Computed values

compound, space group, case, functional, remark, result
BaTa₆O₁₆, "Amm2, #38", p-type carriers, r2SCAN + SOC, -, Seebeck coefficient S at T = 900 K and doping concentration 1e+18 cm⁻³ 751 μV/K; Seebeck coefficient S at T = 900 K and doping concentration 1e+19 cm⁻³ 553 μV/K; Seebeck coefficient S at T = 900 K and doping concentration 1e+20 cm⁻³ 355 μV/K; Seebeck coefficient S at T = 900 K and doping concentration 1e+21 cm⁻³ 168 μV/K
SrYScTe4, P2/m, electrons, HSE06 + SOC, -, Seebeck coefficient S at T = 900 K and doping concentration 1e+18 cm⁻³ -382 μV/K; Seebeck coefficient S at T = 900 K and doping concentration 1e+19 cm⁻³ -427 μV/K; Seebeck coefficient S at T = 900 K and doping concentration 1e+20 cm⁻³ -246 μV/K; Seebeck coefficient S at T = 900 K and doping concentration 1e+21 cm⁻³ -98 μV/K
Ge₃As₂P, "C2/m, #12", CB electrons, r2SCAN + SOC, "The undoped crystal's own electrons and holes change the coefficient by 10 μV/K or more up to 10¹⁸ per cm³ at 600 K and up to 10¹⁹ at 900 K, and the second set's often at heavier doping and lower temperature too. Those values hang on the gap, and on giving electrons and holes the same relaxation time. r2SCAN usually makes a gap too narrow. HSE06 gives these bands a gap of 0.98 eV", Seebeck coefficient S at T = 900 K and doping concentration 1e+18 cm⁻³ -177 μV/K; Seebeck coefficient S at T = 900 K and doping concentration 1e+19 cm⁻³ -456 μV/K; Seebeck coefficient S at T = 900 K and doping concentration 1e+20 cm⁻³ -301 μV/K; Seebeck coefficient S at T = 900 K and doping concentration 1e+21 cm⁻³ -138 μV/K
Mg₃TeSe₂, "Cc, #9", CB electrons, HSE06 + SOC, -, Seebeck coefficient S at T = 900 K and doping concentration 1e+18 cm⁻³ -440 μV/K; Seebeck coefficient S at T = 900 K and doping concentration 1e+19 cm⁻³ -250 μV/K; Seebeck coefficient S at T = 900 K and doping concentration 1e+20 cm⁻³ -119 μV/K
lithium hexafluoroarsenate (LiAsF₆), "R-3, #148", p-type carriers, HSE06 + SOC, "The holes are so heavy that they may hop rather than move in bands, which the calculation assumes", Seebeck coefficient S at T = 900 K and doping concentration 1e+18 cm⁻³ 966 μV/K; Seebeck coefficient S at T = 900 K and doping concentration 1e+19 cm⁻³ 769 μV/K; Seebeck coefficient S at T = 900 K and doping concentration 1e+20 cm⁻³ 571 μV/K; Seebeck coefficient S at T = 900 K and doping concentration 1e+21 cm⁻³ 372 μV/K
La₃TiAs₅, "P6₃/mcm, #193", CB electrons, r2SCAN + SOC, "The undoped crystal's own electrons and holes change the coefficient by 10 μV/K or more up to 10²¹ per cm³ at 300 K, up to 10²¹ at 600 K and up to 10²¹ at 900 K, and the second set's often at heavier doping and lower temperature too. Those values, of which some even have their sign reversed, hang on the overlap, and on giving electrons and holes the same relaxation time. r2SCAN can close a real gap. HSE06 gives these bands no gap", Seebeck coefficient S at T = 900 K and doping concentration 1e+18 cm⁻³ 27 μV/K; Seebeck coefficient S at T = 900 K and doping concentration 1e+19 cm⁻³ 27 μV/K; Seebeck coefficient S at T = 900 K and doping concentration 1e+20 cm⁻³ 27 μV/K; Seebeck coefficient S at T = 900 K and doping concentration 1e+21 cm⁻³ 28 μV/K
thallium(I) trithiocarbonate (Tl₂CS₃), "C2/c, #15", p-type carriers, r2SCAN + SOC, -, Seebeck coefficient S at T = 900 K and doping concentration 1e+18 cm⁻³ 808 μV/K; Seebeck coefficient S at T = 900 K and doping concentration 1e+19 cm⁻³ 612 μV/K; Seebeck coefficient S at T = 900 K and doping concentration 1e+20 cm⁻³ 414 μV/K; Seebeck coefficient S at T = 900 K and doping concentration 1e+21 cm⁻³ 218 μV/K
LaInF₆, "Fm-3m, #225", CB electrons, r2SCAN + SOC, -, Seebeck coefficient S at T = 900 K and doping concentration 1e+18 cm⁻³ -609 μV/K; Seebeck coefficient S at T = 900 K and doping concentration 1e+19 cm⁻³ -412 μV/K; Seebeck coefficient S at T = 900 K and doping concentration 1e+20 cm⁻³ -220 μV/K; Seebeck coefficient S at T = 900 K and doping concentration 1e+21 cm⁻³ -66 μV/K
Cu₂HfS₃, "P2₁/m, #11", CB electrons, HSE06 + SOC, -, Seebeck coefficient S at T = 900 K and doping concentration 1e+18 cm⁻³ -693 μV/K; Seebeck coefficient S at T = 900 K and doping concentration 1e+19 cm⁻³ -497 μV/K; Seebeck coefficient S at T = 900 K and doping concentration 1e+20 cm⁻³ -298 μV/K; Seebeck coefficient S at T = 900 K and doping concentration 1e+21 cm⁻³ -97 μV/K
ordered ZnSnSb₁.₅As₀.₅, "C2, #5", p-type carriers, r2SCAN + SOC, "The undoped crystal's own electrons and holes change the coefficient by 10 μV/K or more up to 10¹⁸ per cm³ at 300 K, up to 10¹⁹ at 600 K and up to 10²⁰ at 900 K, and the second set's often at heavier doping and lower temperature too. Those values, of which some even have their sign reversed, hang on the gap, and on giving electrons and holes the same relaxation time. r2SCAN usually makes a gap too narrow. HSE06 gives these bands a gap of 0.35 eV", Seebeck coefficient S at T = 900 K and doping concentration 1e+18 cm⁻³ -67 μV/K; Seebeck coefficient S at T = 900 K and doping concentration 1e+19 cm⁻³ 13 μV/K; Seebeck coefficient S at T = 900 K and doping concentration 1e+20 cm⁻³ 171 μV/K
Al5Sb3Te3, Pmm2, electrons, HSE06 + SOC, -, Seebeck coefficient S at T = 900 K and doping concentration 1e+18 cm⁻³ -680 μV/K; Seebeck coefficient S at T = 900 K and doping concentration 1e+19 cm⁻³ -483 μV/K; Seebeck coefficient S at T = 900 K and doping concentration 1e+20 cm⁻³ -292 μV/K; Seebeck coefficient S at T = 900 K and doping concentration 1e+21 cm⁻³ -129 μV/K
antiperovskite Sc3InC, Pm-3m, holes, r2SCAN + SOC, "The undoped crystal's own electrons and holes change the coefficient by 10 μV/K or more up to 10²⁰ per cm³ at 300 K, up to 10²⁰ at 600 K and up to 10²¹ at 900 K, and the second set's often at heavier doping and lower temperature too. Those values, of which some even have their sign reversed, hang on the overlap, and on giving electrons and holes the same relaxation time. r2SCAN can close a real gap. HSE06 gives these bands no gap", Seebeck coefficient S at T = 900 K and doping concentration 1e+18 cm⁻³ -11 μV/K; Seebeck coefficient S at T = 900 K and doping concentration 1e+19 cm⁻³ -9 μV/K; Seebeck coefficient S at T = 900 K and doping concentration 1e+20 cm⁻³ 9 μV/K; Seebeck coefficient S at T = 900 K and doping concentration 1e+21 cm⁻³ 106 μV/K
Hf2Pd2AlBi, I-42d, holes, r2SCAN + SOC, "The undoped crystal's own electrons and holes change the coefficient by 10 μV/K or more up to 10¹⁹ per cm³ at 600 K and up to 10²⁰ at 900 K, and the second set's often at heavier doping and lower temperature too. Those values, of which some even have their sign reversed, hang on the gap, and on giving electrons and holes the same relaxation time. HSE06 gives these bands a gap of 0.56 eV", Seebeck coefficient S at T = 900 K and doping concentration 1e+18 cm⁻³ -82 μV/K; Seebeck coefficient S at T = 900 K and doping concentration 1e+19 cm⁻³ 29 μV/K; Seebeck coefficient S at T = 900 K and doping concentration 1e+20 cm⁻³ 314 μV/K; Seebeck coefficient S at T = 900 K and doping concentration 1e+21 cm⁻³ 159 μV/K
ordered Mg₀.₇₅Zn₀.₂₅O, "Pm-3m, #221", CB electrons, r2SCAN + SOC, -, Seebeck coefficient S at T = 900 K and doping concentration 1e+18 cm⁻³ -484 μV/K; Seebeck coefficient S at T = 900 K and doping concentration 1e+19 cm⁻³ -289 μV/K; Seebeck coefficient S at T = 900 K and doping concentration 1e+20 cm⁻³ -118 μV/K
LiSrSbS₃, "P2₁/c, #14", p-type carriers, r2SCAN + SOC, -, Seebeck coefficient S at T = 900 K and doping concentration 1e+18 cm⁻³ 716 μV/K; Seebeck coefficient S at T = 900 K and doping concentration 1e+19 cm⁻³ 518 μV/K; Seebeck coefficient S at T = 900 K and doping concentration 1e+20 cm⁻³ 321 μV/K; Seebeck coefficient S at T = 900 K and doping concentration 1e+21 cm⁻³ 135 μV/K
indium oxybromide (InOBr), "Pmmn, #59", p-type carriers, r2SCAN + SOC, -, Seebeck coefficient S at T = 900 K and doping concentration 1e+18 cm⁻³ 811 μV/K; Seebeck coefficient S at T = 900 K and doping concentration 1e+19 cm⁻³ 613 μV/K; Seebeck coefficient S at T = 900 K and doping concentration 1e+20 cm⁻³ 415 μV/K; Seebeck coefficient S at T = 900 K and doping concentration 1e+21 cm⁻³ 223 μV/K
ZnBe2Te3, Cc, electrons, HSE06 + SOC, -, Seebeck coefficient S at T = 900 K and doping concentration 1e+18 cm⁻³ -664 μV/K; Seebeck coefficient S at T = 900 K and doping concentration 1e+19 cm⁻³ -467 μV/K; Seebeck coefficient S at T = 900 K and doping concentration 1e+20 cm⁻³ -274 μV/K; Seebeck coefficient S at T = 900 K and doping concentration 1e+21 cm⁻³ -118 μV/K
TiRuIrGa, F-43m, electrons, r2SCAN + SOC, "The undoped crystal's own electrons and holes change the coefficient by 10 μV/K or more up to 10²⁰ per cm³ at 300 K, up to 10²⁰ at 600 K and up to 10²¹ at 900 K, and the second set's often at heavier doping and lower temperature too. Those values, of which some even have their sign reversed, hang on the gap, and on giving electrons and holes the same relaxation time. HSE06 gives these bands a gap of 0.52 eV", Seebeck coefficient S at T = 900 K and doping concentration 1e+18 cm⁻³ 40 μV/K; Seebeck coefficient S at T = 900 K and doping concentration 1e+19 cm⁻³ 35 μV/K; Seebeck coefficient S at T = 900 K and doping concentration 1e+20 cm⁻³ -22 μV/K; Seebeck coefficient S at T = 900 K and doping concentration 1e+21 cm⁻³ -181 μV/K
Y₃AgO₆, "P-1, #2", CB electrons, r2SCAN + SOC, "The undoped crystal's own electrons and holes change the coefficient by 10 μV/K or more up to 10¹⁸ per cm³ at 900 K, and the second set's often at heavier doping and lower temperature too. Those values hang on the gap, and on giving electrons and holes the same relaxation time. r2SCAN usually makes a gap too narrow. HSE06 gives these bands a gap of 2.47 eV", Seebeck coefficient S at T = 900 K and doping concentration 1e+18 cm⁻³ -712 μV/K; Seebeck coefficient S at T = 900 K and doping concentration 1e+19 cm⁻³ -536 μV/K; Seebeck coefficient S at T = 900 K and doping concentration 1e+20 cm⁻³ -339 μV/K; Seebeck coefficient S at T = 900 K and doping concentration 1e+21 cm⁻³ -150 μV/K
KCuZrS₃, "Cmcm, #63", CB electrons, HSE06 + SOC, -, Seebeck coefficient S at T = 900 K and doping concentration 1e+18 cm⁻³ -723 μV/K; Seebeck coefficient S at T = 900 K and doping concentration 1e+19 cm⁻³ -526 μV/K; Seebeck coefficient S at T = 900 K and doping concentration 1e+20 cm⁻³ -328 μV/K; Seebeck coefficient S at T = 900 K and doping concentration 1e+21 cm⁻³ -130 μV/K
BeGeAsP, "I2₁2₁2₁, #24", CB electrons, HSE06 + SOC, -, Seebeck coefficient S at T = 900 K and doping concentration 1e+18 cm⁻³ -624 μV/K; Seebeck coefficient S at T = 900 K and doping concentration 1e+19 cm⁻³ -427 μV/K; Seebeck coefficient S at T = 900 K and doping concentration 1e+20 cm⁻³ -242 μV/K; Seebeck coefficient S at T = 900 K and doping concentration 1e+21 cm⁻³ -109 μV/K
DyMgIn, "P-62m, #189", CB electrons, r2SCAN + SOC, "The undoped crystal's own electrons and holes change the coefficient by 10 μV/K or more up to 10²¹ per cm³ at 300 K, up to 10²¹ at 600 K and up to 10²¹ at 900 K, and the second set's often at heavier doping and lower temperature too. Those values hang on the overlap, and on giving electrons and holes the same relaxation time. r2SCAN can close a real gap. In the DFT code and without spin-orbit coupling, HSE06 gives these bands no gap", Seebeck coefficient S at T = 900 K and doping concentration 1e+18 cm⁻³ -28 μV/K; Seebeck coefficient S at T = 900 K and doping concentration 1e+19 cm⁻³ -28 μV/K; Seebeck coefficient S at T = 900 K and doping concentration 1e+20 cm⁻³ -31 μV/K; Seebeck coefficient S at T = 900 K and doping concentration 1e+21 cm⁻³ -42 μV/K
Y₃BiO₇, "Cmcm, #63", p-type carriers, HSE06 + SOC, -, Seebeck coefficient S at T = 900 K and doping concentration 1e+18 cm⁻³ 745 μV/K; Seebeck coefficient S at T = 900 K and doping concentration 1e+19 cm⁻³ 547 μV/K; Seebeck coefficient S at T = 900 K and doping concentration 1e+20 cm⁻³ 350 μV/K; Seebeck coefficient S at T = 900 K and doping concentration 1e+21 cm⁻³ 166 μV/K
CaCuScSe₃, "P2₁/m, #11", p-type carriers, r2SCAN + SOC, "The undoped crystal's own electrons and holes change the coefficient by 10 μV/K or more up to 10¹⁸ per cm³ at 600 K and up to 10¹⁹ at 900 K, and the second set's often at heavier doping and lower temperature too. Those values, of which some even have their sign reversed, hang on the gap, and on giving electrons and holes the same relaxation time. r2SCAN usually makes a gap too narrow. HSE06 gives these bands a gap of 1.21 eV", Seebeck coefficient S at T = 900 K and doping concentration 1e+18 cm⁻³ -65 μV/K; Seebeck coefficient S at T = 900 K and doping concentration 1e+19 cm⁻³ 222 μV/K; Seebeck coefficient S at T = 900 K and doping concentration 1e+20 cm⁻³ 272 μV/K; Seebeck coefficient S at T = 900 K and doping concentration 1e+21 cm⁻³ 82 μV/K
ordered GeSe₀.₅S₀.₅, "P2₁/m, #11", CB electrons, HSE06 + SOC, -, Seebeck coefficient S at T = 900 K and doping concentration 1e+18 cm⁻³ -706 μV/K; Seebeck coefficient S at T = 900 K and doping concentration 1e+19 cm⁻³ -508 μV/K; Seebeck coefficient S at T = 900 K and doping concentration 1e+20 cm⁻³ -311 μV/K; Seebeck coefficient S at T = 900 K and doping concentration 1e+21 cm⁻³ -126 μV/K
Ca7H12Cl2, P-6, electrons, HSE06 + SOC, -, Seebeck coefficient S at T = 900 K and doping concentration 1e+18 cm⁻³ -803 μV/K; Seebeck coefficient S at T = 900 K and doping concentration 1e+19 cm⁻³ -604 μV/K; Seebeck coefficient S at T = 900 K and doping concentration 1e+20 cm⁻³ -407 μV/K; Seebeck coefficient S at T = 900 K and doping concentration 1e+21 cm⁻³ -215 μV/K
Ba₂YInTe₅, "Cmc2₁, #36", CB electrons, r2SCAN + SOC, "The undoped crystal's own electrons and holes change the coefficient by 10 μV/K or more up to 10¹⁸ per cm³ at 900 K, and the second set's often at heavier doping and lower temperature too. Those values hang on the gap, and on giving electrons and holes the same relaxation time. r2SCAN usually makes a gap too narrow. HSE06 gives these bands a gap of 1.14 eV", Seebeck coefficient S at T = 900 K and doping concentration 1e+18 cm⁻³ -491 μV/K; Seebeck coefficient S at T = 900 K and doping concentration 1e+19 cm⁻³ -332 μV/K; Seebeck coefficient S at T = 900 K and doping concentration 1e+20 cm⁻³ -153 μV/K
Ba₂GaSbO, "P2₁/m, #11", CB electrons, r2SCAN + SOC, "The undoped crystal's own electrons and holes change the coefficient by 10 μV/K or more up to 10¹⁸ per cm³ at 600 K and up to 10¹⁹ at 900 K, and the second set's often at heavier doping and lower temperature too. Those values hang on the gap, and on giving electrons and holes the same relaxation time. r2SCAN usually makes a gap too narrow. HSE06 gives these bands a gap of 0.51 eV", Seebeck coefficient S at T = 900 K and doping concentration 1e+18 cm⁻³ -112 μV/K; Seebeck coefficient S at T = 900 K and doping concentration 1e+19 cm⁻³ -202 μV/K; Seebeck coefficient S at T = 900 K and doping concentration 1e+20 cm⁻³ -171 μV/K; Seebeck coefficient S at T = 900 K and doping concentration 1e+21 cm⁻³ -104 μV/K
AgSnSeF, "P4/nmm, #129", CB electrons, HSE06 + SOC, -, Seebeck coefficient S at T = 900 K and doping concentration 1e+18 cm⁻³ -724 μV/K; Seebeck coefficient S at T = 900 K and doping concentration 1e+19 cm⁻³ -527 μV/K; Seebeck coefficient S at T = 900 K and doping concentration 1e+20 cm⁻³ -330 μV/K; Seebeck coefficient S at T = 900 K and doping concentration 1e+21 cm⁻³ -143 μV/K
Sr₂Ca₂As₂O, "I4/mmm, #139", CB electrons, HSE06 + SOC, -, Seebeck coefficient S at T = 900 K and doping concentration 1e+18 cm⁻³ -498 μV/K; Seebeck coefficient S at T = 900 K and doping concentration 1e+19 cm⁻³ -303 μV/K; Seebeck coefficient S at T = 900 K and doping concentration 1e+20 cm⁻³ -132 μV/K
LuTa₃O₉, "P2₁/m, #11", p-type carriers, HSE06 + SOC, -, Seebeck coefficient S at T = 900 K and doping concentration 1e+18 cm⁻³ 840 μV/K; Seebeck coefficient S at T = 900 K and doping concentration 1e+19 cm⁻³ 641 μV/K; Seebeck coefficient S at T = 900 K and doping concentration 1e+20 cm⁻³ 443 μV/K; Seebeck coefficient S at T = 900 K and doping concentration 1e+21 cm⁻³ 245 μV/K
erbium oxyfluoride (ErOF), "R-3m, #166", CB electrons, r2SCAN + SOC, -, Seebeck coefficient S at T = 900 K and doping concentration 1e+18 cm⁻³ -760 μV/K; Seebeck coefficient S at T = 900 K and doping concentration 1e+19 cm⁻³ -561 μV/K; Seebeck coefficient S at T = 900 K and doping concentration 1e+20 cm⁻³ -363 μV/K; Seebeck coefficient S at T = 900 K and doping concentration 1e+21 cm⁻³ -166 μV/K